First-principles data

SOGGA predicts that a neutral H interstitial in W3MoC2 (P2/m) (36-atom cell, from the pure elements) (remark: doubtful: it includes the strain energy of another functional's geometry) has a ΔEf of 0.16 eV. MACE-MPA-0 (machine-learned potential) gives neutral antisite platinum on the iron sublattice in Ni4PtFe3 (R-3m, no. 166) (32-atom cell, from the pure elements) a ΔEf of -0.23 eV.